Simulation summary

Zn2SnO4 (dizinc stannate) (space group P4_122, tetragonal), ruthenium substitutional on tin; DFT-r2SCAN; nearest-neighbor Ru-O distance (charge state +2): 1.89 Å; displacement of Ru from the lattice site in charge state +2: 0.02 Å; nearest-neighbor Ru-O distance (charge state +1): 1.93 Å; displacement of Ru from the lattice site in charge state +1: 0.02 Å; nearest-neighbor Ru-O distance (charge state 0): 1.98 Å; displacement of Ru from the lattice site in charge state 0: 0.04 Å